LaFe2Si (R-3m) / HSE06 / magnetic moment per atom 1.1 Bohr magnetons per atom
MoCo2Al (Fm-3m), (110) slab, t_film = 4.1 Å / PBEsol+SOC / magnetic moment per atom 0.2 Bohr magnetons per atom
Fe2IrAl3 (P4/mmm), (110) slab, t_film = 4.1 Å / PBEsol / magnetic moment per atom 0.7 Bohr magnetons per atom
NaCrSe2 (R3m), (11-20) surface, 3.7 Å film / LDA / magnetic moment per atom 0.8 Bohr magnetons per atom
La2Cr2CSi2 (I4/mmm), (100) surface, 6.0 Å film / r2SCAN (remark: doubtful) / magnetic moment per atom 0.5 Bohr magnetons per atom
MnPdS2 (R-3m), (10-10) slab, t_film = 3.6 Å / vdW-DF-C09 / magnetic moment per atom 0.5 Bohr magnetons per atom
Cu3V2O8, (001) film, about 12 Å thick / LDA+U (remark: doubtful) / magnetic moment per atom 0.2 Bohr magnetons per atom
GdSi, (010) film, about 8 Å thick, with Zr for the outermost Gd / HSE06 / magnetic moment per atom 1.8 Bohr magnetons per atom